DFT results

When the (11-20) face of 15R-zinc monosulfide in R3m (5.7 Å film) is calculated with PBEsol, the surface energy γ is 0.55 J m⁻².
We ran RPBE+D3 on the (11-20) face of rhombohedral Li4Mg2AuGa in R3m (11.5 Å film) (remark: doubtful: it includes the strain energy of another functional's geometry) and found that its surface energy γ is 1.12 J m⁻².
When the (010) face of orthorhombic Pt5NiGe3Si in Amm2 (3.5 Å film) is calculated with PBEsol, the surface energy γ is 1.04 J m⁻².
When the (001) surface of perovskite BaZrS3 in Pnma (13.9 Å film) is calculated with SevenNet-0 (machine-learned potential), the surface energy γ is 0.43 J m⁻².